Calculated properties

Calculations on a free-standing (100) film of 8 cation layers cut from tetragonal (P42/nmc) Hf0.5Zr0.5O2 (indexed on a 3.6 × 3.6 × 5.2 Å cell, Hf and Zr in alternate planes, with 3 HCl taken up on each face per 37 Å² cell) with PBEsol on r2SCAN+rVV10 geometries (remark: not checked against measurements) yield a surface energy (mean of both faces, relative to the crystal and free HCl at 0 K) of -0.45 J m-2, an E_rel w.r.t. monoclinic P21/c bulk and HCl(g) at 0 K of -24.4 meV per cation and a total energy of the corresponding bulk phase relative to the bulk m-phase (P21/c) of 106.7 meV per cation.